First-principles data

compound & space group & functional & result \\
\hline
(101) GaAsSe surface & Pnma, #62 & DFT-r2SCAN & surface energy γ 0.39 J/m2 \\
AlMo$_3$O$_6$ & R32, #155 & DFT-r2SCAN & ΔE$_f$ -2.22 eV/atom \\